Simulation summary

Formula  Symmetry  Case  Theory  Remark  Result
Mn  P63/mmc  neutral Mn interstitial, 36-atom cell, from the pure elements  r2SCAN  doubtful: the cell, or its vacuum, may be too small for this result  E_form 3.97 eV
SrLa2SnO6  P21/c  (001) surface, 9.0 Å film  HSE06  -  surface energy per unit area 0.88 J/m2
wollastonite-type CaGeO3  -  substitutional tin on the germanium site (Sn_{Ge}) (site 2 of 3), on 1 of 6 sublattice sites  r²SCAN+D3(BJ)-ATM  -  substitution energy 1.49 eV
S2SeTeZn4  No. 115  substitutional phosphorus on the sulfur site (P_{S}), on 1 of 8 sublattice sites  r²SCAN+D4  -  substitution energy 2.10 eV
ScRhZn4  F-43m  neutral Sc-on-Rh antisite, 24-atom cell  optB86b-vdW  doubtful  total spin magnetic moment of the cell 0.370 Bohr magnetons; largest atomic spin magnetic moment 0.101 Bohr magnetons
CoNi2RuSi8  No. 139  neutral silicon vacancy (V_{Si}) (site 1 of 2), supercell of 24 atoms  HISS  -  near-Fermi-level density of states (DOS, window half-width ≈ 0.4 eV) 0.234 states/eV per atom
Ni3PdPt2  No. 156  (11-20) surface, 4.0 Å thick  HSE06  -  computed band gap 0.00 eV
MgPb3S4  R-3m  (11-20) surface, 10.1 Å film  r2SCAN  -  computed band gap 0.80 eV